Computed values

Crystal	Symmetry	System	Theory	Remark	Result
BiTeO4	P1	Sb substituting for Te (3-fold site), 1 in 8	GGA-PBEsol	doubtful	ΔE_sub 0.35 eV
Zr2TaWC4	P2/m	-	vdW-DF-C09	-	near-Fermi-level density of states (DOS, window half-width ≈ 0.4 eV) 0.303 states/eV per atom
Zr2Se	P63/mmc	Cl substituting for Se, 1 in 8	MS-B86bl	doubtful: it includes the strain energy of another functional's geometry	ΔE_sub 1.25 eV
SrInBi2	P4/mmm	neutral In vacancy, 32-atom cell	r2SCAN+SOC	-	near-Fermi-level density of states (DOS, window half-width ≈ 0.4 eV) 0.446 states/eV per atom
(001)-oriented Co2Ni surface	I41/amd, no. 141	20.7 Å film	HSE	-	calculated VBM–CBM gap 0.00 eV
D022 TaAl3	-	Fe replacing Al (FeAl) (site 1 of 2), 1 in 27	optB88-vdW	-	near-Fermi-level density of states (DOS, window half-width ≈ 0.4 eV) 0.291 states/eV per atom; spin polarization near the Fermi level -16.72 %; total spin magnetic moment of the cell 3.317 μ_B; maximum spin magnetic moment on a single atom 2.560 μ_B
MgCdZn2Se4	Pmm2, no. 25	Hg replacing Mg (HgMg), 1 in 4	GGA-PBEsol	-	ΔE_sub 2.04 eV
ScZrSe	-	(101) surface slab, about 10 Å thick (on the ordered crystal's own axes)	GGA-PBEsol	-	unit-cell parameter a 3.772 Å; cell parameter along the b axis 9.603 Å; average nearest-neighbor distance ⟨d_NN⟩ 2.681 Å; distance between the outermost atomic planes 9.224 Å